Formula  Symmetry  Functional  Volume [Å³ per atom]
Ba4Pd  Fdd2  DFT (PBEsol)  49.8
rubidium sodium molybdenum fluoride RbNaMoF6  P312, No. 149  vdW-DF2  19.1